First-principles data

1. CrCo5 in Pm, No. 6: r²SCAN (remark: doubtful) density of states within about 0.4 eV of the Fermi level 0.912 states/eV per atom, spin polarisation near the Fermi level -42.87 %, largest spin moment on one atom 2.237 μB
2. SnPt3Se8 in P2/m, No. 10: rev-vdW-DF2 calculated gap between filled and empty levels 0.000 eV